Computed values

crystal	space group	case	functional	result
Ga3AlPBiAs2	Pm	-	DFT-PBEsol	N(E) within ~0.4 eV of EF 0.038 states/eV per atom; polycrystalline shear modulus in the Voigt-Reuss-Hill approximation 36.33 GPa; polycrystalline Young's modulus (Hill) 91.59 GPa; max. Γ phonon freq. (computed cell) 395.1 1/cm; energy of mixing ΔE_mix (reference states: Ga3AlPAs3 and Ga3AlPBi3, both in space group Pmm2) 33.41 meV/atom; Poisson's ratio (Hill) 0.260
Zr2VCr	R-3m	on the lattice of Zr2VMo	DFT-PBEsol	N(E) within ~0.4 eV of EF 1.405 states/eV per atom; spin polarisation of the electronic states near the Fermi level -30.44 %; max. Γ phonon freq. (computed cell) 198.3 1/cm; largest local magnetic moment (spin contribution) 2.051 Bohr magnetons
Ti2NbZn	Cmmm	-	DFT (r2SCAN)	N(E) within ~0.4 eV of EF 1.207 states/eV per atom; max. Γ phonon freq. (computed cell) 248.6 1/cm
ordered Mo0.5W0.5NbS2Se2	Pmm2	-	DFT (r2SCAN)	N(E) within ~0.4 eV of EF 0.439 states/eV per atom
Ti3P4	Pnma	-	r2SCAN+SOC	N(E) within ~0.4 eV of EF 0.423 states/eV per atom
ReTi2V9	Cmmm	+3% equibiaxial strain in (010), other strain components zero	HSE03	N(E) within ~0.4 eV of EF 1.188 states/eV per atom
AgPt2Pd2La	Imm2	-	DFT-PBEsol	N(E) within ~0.4 eV of EF 0.627 states/eV per atom
ordered SrNiSi0.5Ge2.5	Amm2	-	DFT-PBEsol	N(E) within ~0.4 eV of EF 0.335 states/eV per atom; polycrystalline shear modulus in the Voigt-Reuss-Hill approximation 48.19 GPa; polycrystalline Young's modulus (Hill) 122.2 GPa; max. Γ phonon freq. (computed cell) 323.9 1/cm; energy of mixing ΔE_mix (reference states: SrNiSi3 and SrNiGe3, both in space group I4mm) 7.355 meV/atom; Poisson's ratio (Hill) 0.268
Sr2Cu3O5	Cmmm	-	DFT (LDA)	N(E) within ~0.4 eV of EF 0.281 states/eV per atom
InAg4Au	P2/m	-	hybrid DFT (HSE06)	N(E) within ~0.4 eV of EF 0.272 states/eV per atom
ordered Sr0.5Ca0.5AgCuSi2	C222	-	LDA (VWN)	N(E) within ~0.4 eV of EF 0.325 states/eV per atom
Al2NiCo5	I4/mmm	-	PBEsol+SOC	N(E) within ~0.4 eV of EF 1.345 states/eV per atom; largest local magnetic moment (spin contribution) 1.339 Bohr magnetons; largest orbital moment magnitude on any atom 0.100 Bohr magnetons
CoCu4	C2/m	-	hybrid DFT (HSE06)	N(E) within ~0.4 eV of EF 0.293 states/eV per atom; spin polarisation of the electronic states near the Fermi level -23.51 %; largest local magnetic moment (spin contribution) 2.171 Bohr magnetons
Sc3Te2S2	C2/m	-	HISS	N(E) within ~0.4 eV of EF 0.243 states/eV per atom
Zn4LaBa	P6/mmm	-	AM05	N(E) within ~0.4 eV of EF 0.774 states/eV per atom
In3Ag3Te5Se	Cm	-	hybrid DFT (HSE06)	N(E) within ~0.4 eV of EF 0.290 states/eV per atom; energy of mixing ΔE_mix (reference states: AgInSe2 and AgInTe2, both in space group R-3m) 5.794 meV/atom
Sn4CoFe	I422	-	hybrid DFT (HSE06)	N(E) within ~0.4 eV of EF 0.331 states/eV per atom; spin polarisation of the electronic states near the Fermi level 6.69 %; largest local magnetic moment (spin contribution) 2.975 Bohr magnetons
Cd2Ru	I4/mcm	at the lattice parameters of RuSn2	DFT-PBEsol	N(E) within ~0.4 eV of EF 0.740 states/eV per atom; max. Γ phonon freq. (computed cell) 250.6 1/cm; isotropically averaged Drude plasma energy 4.636 eV; basal-plane Drude plasma energy ħω_p 4.706 eV; c-axis Drude plasma frequency 4.492 eV; ⟨ρλ⟩ (orientational average) 10.98 10⁻¹⁶ Ω m²
Sn2MgO3	Pmm2	at the lattice parameters of MgZn2O3	WC	N(E) within ~0.4 eV of EF 0.194 states/eV per atom
Nb2FeCa3O9	P-3m1	-	DFT (r2SCAN)	N(E) within ~0.4 eV of EF 0.148 states/eV per atom; spin polarisation of the electronic states near the Fermi level -92.43 %; largest local magnetic moment (spin contribution) 3.783 Bohr magnetons
Ga2Sb	P63/mmc	-	DFT (r2SCAN)	N(E) within ~0.4 eV of EF 0.330 states/eV per atom; max. Γ phonon freq. (computed cell) 133.4 1/cm
Sc2InN	C2/m	-	optB86b-vdW	N(E) within ~0.4 eV of EF 0.534 states/eV per atom
GeNb2GaSb2	P-4m2	-	r2SCAN-L	N(E) within ~0.4 eV of EF 0.377 states/eV per atom
TaVIr2O8	Immm	+1% biaxial strain in the (001) plane	optB88-vdW	N(E) within ~0.4 eV of EF 0.403 states/eV per atom; spin polarisation of the electronic states near the Fermi level 29.82 %; largest local magnetic moment (spin contribution) 1.112 Bohr magnetons
Ca2Pd4SiGeAs2	Amm2	-	hybrid DFT (HSE06)	N(E) within ~0.4 eV of EF 0.339 states/eV per atom; max. Γ phonon freq. (computed cell) 338.2 1/cm
TiSn3S6Te2	P3m1	-1.5% uniaxial strain along [11-20]	rVV10	N(E) within ~0.4 eV of EF 0.339 states/eV per atom; strain energy per atom 1.278 meV/atom; tension-positive uniaxial stress -1.173 GPa
W3TiS5Te3	P3m1	-	SCAN	N(E) within ~0.4 eV of EF 0.258 states/eV per atom
ordered Nb2CSe0.5S0.5Te	Cm	-	vdW-DF2	N(E) within ~0.4 eV of EF 0.323 states/eV per atom; energy of mixing ΔE_mix (reference states: Nb2CSTe and Nb2CSeTe, both in space group P3m1) 0.211 meV/atom
Ge3Sb2S6	R3m	-	DFT (LDA)	N(E) within ~0.4 eV of EF 0.187 states/eV per atom
ordered Ba0.25Ca0.75Pb2	R32	-	r2SCAN+rVV10+SOC	N(E) within ~0.4 eV of EF 0.427 states/eV per atom
hcp Al	P63/mmc	-	vdW-DF-C09	N(E) within ~0.4 eV of EF 0.426 states/eV per atom
ReB2	P6_3/mmc	-	OFR2	N(E) within ~0.4 eV of EF 0.374 states/eV per atom